Simulation summary

monoclinic magnesium gallium nitride Mg$_{3}$GaN$_{3}$ (P2/m) by HSE06 -> theoretical bandgap energy 2.69 eV
triclinic Ta$_{2}$CO$_{7}$ (P-1) by r²SCAN+rVV10 -> V/N 12.2 Å^3/atom
Zn3Sc2N4 (P-3m1) by r2SCAN -> volumetric mass density 5.52 g/cc, E$_{compound}$ − E$_{competing}$ phases 17 meV atom⁻¹, atomisation energy per atom 4.48 eV per atom
hexagonal manganese ruthenium silicide MnRuSi (20-21) (P-62m) by r2SCAN -> E$_{surf}$ 2.16 J/m²
triclinic BiNbSbSe$_{6}$ (P1) by r²SCAN+rVV10 -> E$_{f}$ -0.51 eV per atom
triclinic iron chromium molybdenum oxide Fe$_{3}$CrMo$_{2}$O$_{12}$ (P-1) by r²SCAN+U -> maximum local moment m$_{max}$ 3.89 μ_B, saturation magnetisation μ_0M_s 0.00 T, lowest energy among non-FM spin configurations, referenced to FM -149 meV per magnetic atom
tetragonal sodium indium selenide NaInSe$_{2}$ (I4$_{1}$/amd) by r²SCAN+rVV10 -> E$_{f}$ -0.96 eV per atom
monoclinic calcium gallium arsenide Ca$_{3}$Ga$_{3}$As$_{4}$ (P2/m) by r2SCAN -> V/N 23.8 Å^3/atom
tetragonal Ir$_{2}$SiO$_{6}$ (P4$_{2}$22) by r2SCAN (remark: the magnetic order is undecided) -> magnetization M 0.02 μB per atom
hexagonal iron gallium oxide Fe$_{3}$Ga$_{5}$O$_{12}$ (P-6m2) by HSE06 -> theoretical minimum direct band gap 3.17 eV
monoclinic Ba$_{4}$Zn$_{3}$Fe$_{2}$Si$_{3}$O$_{16}$ (P2$_{1}$) by r2SCAN -> E$_{f}$ -2.61 eV per atom
orthorhombic LaRhAuZn intermetallic (Pmma) by r²SCAN+rVV10 -> K$_{0}$ 99 GPa
monoclinic aluminum molybdenum oxide Al$_{2}$MoO$_{6}$ (P2$_{1}$/c) by r²SCAN+rVV10 -> volumetric mass density 4.56 g/cc, E$_{compound}$ − E$_{competing}$ phases 33 meV atom⁻¹, atomisation energy per atom 6.17 eV per atom
CaFeAs2 (P21/m), double counting: fixed, kelvin: 600 by PBEsol+DMFT at 600 K with a fixed double counting, paramagnetic -> DMFT-calculated electronic gap of the paramagnet 0.0 eV, DFT+DMFT mass enhancement factor 2.60, coefficient of the T-linear electronic heat capacity per formula unit in DMFT 14.4 mJ/(mol K²), largest dynamically screened local magnetic moment along a single axis in the paramagnetic phase (DMFT) 1.30 μ_B, largest unscreened (instantaneous) local moment along one axis within DMFT 2.18 μ_B
orthorhombic lanthanum gallium oxide LaGa$_{3}$O$_{6}$ (Pna2$_{1}$) by r²SCAN+rVV10 -> V/N 13.4 Å^3/atom
monoclinic Cu$_{8}$Cr$_{4}$Ge$_{3}$O$_{16}$ (P2/m) by r²SCAN+U -> maximum local moment m$_{max}$ 2.41 μ_B, saturation magnetisation μ_0M_s 0.00 T, lowest energy among non-FM spin configurations, referenced to FM -24 meV per magnetic atom